Computed values

According to DFT (r2SCAN), Co5Cu3Al7Si (R3m) has a formation enthalpy of -0.37 eV/atom.

According to DFT (r2SCAN), Na3CuNb4O12 (P-1) has a formation enthalpy of -2.58 eV/atom.

According to DFT (LDA), Hf6Cd4Tl2N3 (C2/m) has a formation enthalpy of -0.92 eV/atom.

At the DFT (r2SCAN) level, Li3YN2 (P-3m1) shows a formation enthalpy of -0.90 eV/atom.